{"compound": "AuAg", "space_group": "P-6m2", "system": "(11-20) surface, 7.2 Å film", "method": "DFT-PBE", "remark": "doubtful", "mean density of states in a window of roughly ±0.2 eV centred on EF [states/eV per atom]": 0.337}
{"compound": "Ge(111)", "system": "9.8 Å film, hydrogen-capped", "method": "DFT-PBEsol", "nucleus-to-nucleus film thickness excluding hydrogen atoms [Å]": 7.280, "minimum interatomic distance excluding H atoms [Å]": 2.449}
{"compound": "InSb3Te6", "space_group": "R3m", "system": "Cl dopant on a Te site (Cl_Te) (site 2 of 6), 1 in 24", "method": "PBE+D3(BJ)", "remark": "doubtful", "mean density of states in a window of roughly ±0.4 eV centred on EF [states/eV per atom]": 0.237}
{"compound": "SrPbTe2(11-20)", "space_group": "R-3m", "system": "4.7 Å film", "method": "DFT-PBEsol", "calculated min. direct gap [eV]": 2.261}
{"compound": "Cd4SeS2Te", "space_group": "Pm", "method": "Stillinger-Weber (force field)", "polycrystalline transverse sound velocity [km s⁻¹]": 2.407, "elastic-constant Debye temperature TD [K]": 263.3}
{"compound": "Nb5V2", "space_group": "C2/m", "system": "(100) surface, 9.3 Å film", "method": "DFT-r2SCAN", "vacuum work function [eV]": 3.85}
{"compound": "BN", "space_group": "Fmm2", "system": "isolated sheet, 4 layers", "lab value": "BN (cubic, F-43m): electron affinity = -0.3 eV", "method": "rev-vdW-DF2", "electron affinity (EA) [eV]": 2.20}
{"compound": "SnCSi6(11-20)", "space_group": "R3m", "system": "7.5 Å film", "method": "PET-OMat-S (machine-learned potential)", "surface energy σ [J/m2]": 0.93}
{"compound": "Cd2SeTe", "space_group": "R3m", "system": "Sb substituting for Te, under -2.4% of biaxial strain in the (0001) plane ({111} on the underlying cubic axes), 1 in 7", "method": "DFT-PBE", "calculated E_LUMO − E_HOMO [eV]": 0.000}
{"compound": "PdZn", "space_group": "R-3m", "system": "(11-20) surface, 8.5 Å film", "method": "DFT (LDA)", "vacuum work function [eV]": 4.87}
{"compound": "In2TeSe", "space_group": "R3m", "method": "PBE+D3(BJ)", "lattice parameter along the a axis [Å]": 4.176, "lattice parameter c [Å]": 25.35, "mass density [g/cm³]": 5.676, "mean nearest-neighbour (NN) spacing [Å]": 2.748, "average interlayer distance d [Å]": 8.450}
{"compound": "rutile SnO2(001)", "space_group": "P42/mnm", "system": "6.4 Å film", "lab value": "SnO2 (P42/mnm): band gap = 3.6 eV (n-type)", "method": "HSE06@PBE", "calculated min. direct gap [eV]": 2.429}
{"compound": "Na3Ag2F5", "space_group": "Immm", "method": "SevenNet-0 (machine-learned potential)", "atomic volume [Å3/atom]": 14.4}
{"compound": "Mg4TeS3", "space_group": "Pm-3m", "method": "DFT-PBEsol", "polycrystalline longitudinal sound velocity [km s⁻¹]": 6.169, "polycrystalline transverse sound velocity [km s⁻¹]": 3.670, "elastic-constant Debye temperature TD [K]": 448.1}
{"compound": "ScGa3Al2N6", "space_group": "P3m1", "method": "DFT-PBE", "formation energy [eV atom⁻¹]": -0.93}
{"compound": "CuZnCdScS4", "space_group": "I-4", "method": "DFT-PBEsol", "remark": "doubtful", "directional harmonic mean hole mass ⟨1/mh*⟩⁻¹ [m₀]": 2.339}